Calculated properties

With MACE-MPA-0 (machine-learned potential), we obtain for andalusite-type Al₂GeO₅ an enthalpy of formation of -2.68 eV per atom.